the saddle point for the gas-phase Ti(CH3O)2F2 + CH3OH → Ti(CH3O)3F + HF protonolysis reaction (on the singlet surface) was studied in ωB97X-D3(BJ), where its Ti-F distance (breaking bond) equals 2.25 Å, its Ti-F Mayer bond order (breaking bond) equals 0.36, its H-O distance (breaking bond) equals 1.24 Å, its H-O Mayer bond order (breaking bond) equals 0.40, its Ti-O distance (forming bond) equals 1.95 Å and its Ti-O Mayer bond order (forming bond) equals 0.63.
Within ωB97X-D3(BJ), the vapor-phase ligand metathesis of TiH2F2 with SiH4 giving TiH3F and SiH3F is found to have a Ti-F distance (reacting bond in the first reactant) of 1.74 Å, a Ti-F Mayer bond order (reacting bond in the first reactant) of 0.98, a Hirshfeld charge on the Ti in the first reactant of 0.68 e, a Si-H distance (reacting bond in the second reactant) of 1.48 Å, a Si-H Mayer bond order (reacting bond in the second reactant) of 0.96 and a Hirshfeld charge on the Si in the second reactant of 0.29 e.
Within ωB97X-D3(BJ), the protolytic elimination of HF from Ti(NH2)2F2 + NH3 to form Ti(NH2)3F in the gas phase is found to have a Ti-F distance (reacting bond in the first reactant) of 1.77 Å, a Ti-F Mayer bond order (reacting bond in the first reactant) of 0.92, a Hirshfeld charge on the Ti in the first reactant of 0.69 e, a H-N distance (reacting bond in the second reactant) of 1.01 Å and a H-N Mayer bond order (reacting bond in the second reactant) of 1.00.
the product adduct in the gas-phase ligand-exchange reaction of TiF4 with SiCl(CH3)3 to give TiClF3 and SiF(CH3)3 (singlet state) was studied in ωB97X-D3(BJ), where its Ti-F distance (bond that the reaction breaks) equals 2.29 Å, its Ti-F Mayer bond order (bond that the reaction breaks) equals 0.20, its Si-Cl distance (bond that the reaction breaks) equals 3.71 Å, its Si-Cl Mayer bond order (bond that the reaction breaks) equals 0.00, its Ti-Cl distance (bond that the reaction forms) equals 2.21 Å and its Ti-Cl Mayer bond order (bond that the reaction forms) equals 1.03.
the product adduct in the gas-phase ligand-exchange reaction of TiF4 with In(CH3)3 to give Ti(CH3)F3 and In(CH3)2F (singlet state) was studied in ωB97X-D3(BJ), where its Ti-F distance (bond that the reaction breaks) equals 1.99 Å, its Ti-F Mayer bond order (bond that the reaction breaks) equals 0.48, its In-C distance (bond that the reaction breaks) equals 4.21 Å, its In-C Mayer bond order (bond that the reaction breaks) equals 0.00, its Ti-C distance (bond that the reaction forms) equals 2.04 Å and its Ti-C Mayer bond order (bond that the reaction forms) equals 1.18.
Within ωB97X-D3(BJ), the reactant-side complex (gas-phase protolysis, Ti(OH)2F2 + H2O → Ti(OH)3F + HF) (singlet state) is found to have a Ti-F distance (bond that the reaction breaks) of 1.79 Å, a Ti-F Mayer bond order (bond that the reaction breaks) of 0.88, a H-O distance (bond that the reaction breaks) of 0.97 Å, a H-O Mayer bond order (bond that the reaction breaks) of 0.96, a Ti-O distance (bond that the reaction forms) of 2.36 Å and a Ti-O Mayer bond order (bond that the reaction forms) of 0.30.
the vapor-phase ligand metathesis of Ti(C2H5)2F2 with Zn(C2H5)2 giving Ti(C2H5)3F and Zn(C2H5)F was studied in ωB97X-D3(BJ), where its Ti-F distance (reacting bond in the first reactant) equals 1.77 Å, its Ti-F Mayer bond order (reacting bond in the first reactant) equals 0.94, its Hirshfeld charge on the Ti in the first reactant equals 0.63 e, its Zn-C distance (reacting bond in the second reactant) equals 1.96 Å, its Zn-C Mayer bond order (reacting bond in the second reactant) equals 0.97 and its Hirshfeld charge on the Zn in the second reactant equals 0.48 e.